rVV10 predicts that GeBi₂Te₄ in R3̄m (-1.2% [112̄0] uniaxial strain) has an electron band mass of 0.12 m_0.
DFT (PBEsol) predicts that Al5N3As2 in C2 has an electron band mass of 0.28 m_0.